Computed values

| Formula | Space group | Theory | Remark | Onset of direct absorption at 1 per μm [eV] | Computed onset above band gap [eV] | Onset of direct absorption at 10 per μm [eV] | Direct absorption at 589 nm [per μm] | Efficiency of an ideal solar cell 0.5 μm thick by direct absorption [%] |
|---|---|---|---|---|---|---|---|---|
| CaReO4Cl | C2/m | r2SCAN shifted to the HSE06 gap | - | 4.31 | 0.14 | 4.50 | 0.00 | 0.0 |
| TlSnCl3 | R-3 | r2SCAN+rVV10 shifted to the HSE06 gap | - | 4.43 | 0.21 | 4.51 | 0.00 | 0.0 |
| trigonal samarium oxysulfide | P-3m1, trigonal | r2SCAN shifted to the HSE06 gap | 4f levels left out | 4.77 | 0.79 | 5.25 | 0.00 | 0.0 |
| rhombohedral silver zirconium fluoride Ag7Zr6F31 | R-3, rhombohedral | r2SCAN shifted to the HSE06 gap | - | 5.42 | 0.55 | 6.90 | 0.00 | 0.0 |
| monoclinic C2H2F5N3S | P2_1/c, monoclinic | r2SCAN+rVV10 shifted to the HSE06 gap | - | 6.33 | 0.35 | 6.69 | 0.00 | 0.0 |
| triclinic C30H35N3O4 | P1, triclinic | r2SCAN+rVV10 shifted to the HSE06 gap | - | 4.42 | 0.03 | 4.48 | 0.00 | 0.0 |
| NaTl2Ni2F7 | I4/mmm | r2SCAN+U shifted to the HSE06 gap | - | 4.80 | 0.00 | 4.88 | 0.00 | 0.0 |
| orthorhombic NpO(PO4) | Pnma, orthorhombic | r2SCAN shifted to the HSE06 gap | - | 3.32 | 0.04 | 4.53 | 0.00 | 1.6 |
| C10H14O4 | C2 | r2SCAN+rVV10 shifted to the HSE06 gap | - | 7.72 | 0.14 | 8.53 | 0.00 | 0.0 |
| tetragonal neodymium oxybromide | P4/nmm, tetragonal | r2SCAN shifted to the HSE06 gap | 4f levels left out | 6.08 | 0.44 | 6.23 | 0.00 | 0.0 |
| monoclinic NaLaP4O12 | P2_1/c, monoclinic | r2SCAN shifted to the HSE06 gap | - | 7.75 | 0.03 | 7.89 | 0.00 | 0.0 |
| monoclinic potassium barium cadmium oxide K2BaCd2O4 | C2/m, monoclinic | r2SCAN shifted to the HSE06 gap | - | 2.87 | 0.11 | 3.84 | 0.00 | 6.0 |
| tetragonal lead gallium fluoride Pb5Ga3F19 | I4cm, tetragonal | r2SCAN shifted to the HSE06 gap+SOC | - | 5.92 | 0.13 | 6.39 | 0.00 | 0.0 |
| monoclinic lithium magnesium tantalum oxide Li3Mg2TaO6 | C2/m, monoclinic | r2SCAN shifted to the HSE06 gap | - | 6.23 | 0.25 | 6.44 | 0.00 | 0.0 |
| ZnMn(SeO4)2 | I-4m2 | r2SCAN+U shifted to the HSE06 gap | - | 4.55 | 1.04 | 5.30 | 0.00 | 0.1 |
| BaTa2O6 | C2/m | r2SCAN shifted to the HSE06 gap | - | 6.05 | 0.45 | 6.58 | 0.00 | 0.0 |
| indium beta-alumina (InAl11O17) | - | r2SCAN shifted to the HSE06 gap | - | 4.80 | 0.06 | 4.82 | 0.00 | 0.0 |
| monoclinic potassium sodium manganese chloride KNaMn2Cl6 | C2/c, monoclinic | r2SCAN+U+rVV10 shifted to the HSE06 gap | - | 5.64 | 0.09 | 6.10 | 0.00 | 0.0 |
| monoclinic Na2EuIO6 | P2_1/c, monoclinic | r2SCAN shifted to the HSE06 gap | - | 3.30 | 0.09 | 3.42 | 0.00 | 2.2 |
| Sr2NdSbO6 | P21/c | r2SCAN shifted to the HSE06 gap | 4f levels left out | 6.02 | 0.47 | 6.34 | 0.00 | 0.0 |
| monoclinic cesium silver plutonium bromide CsAgPuBr5 | C2/c, monoclinic | r2SCAN+rVV10 shifted to the HSE06 gap | - | 3.44 | 0.26 | 5.58 | 0.00 | 1.3 |
| monoclinic strontium pyroborate | P2_1/c, monoclinic | r2SCAN shifted to the HSE06 gap | - | 6.80 | 0.71 | 7.76 | 0.00 | 0.0 |
| triclinic C4H9Br2NO2Pb2 | P-1, triclinic | r2SCAN+rVV10 shifted to the HSE06 gap | - | 4.24 | 0.23 | 4.37 | 0.00 | 0.0 |
| monoclinic potassium copper scandium chloride KCuScCl6 | C2, monoclinic | r2SCAN+rVV10 shifted to the HSE06 gap | - | 3.13 | 0.25 | 3.86 | 0.00 | 1.3 |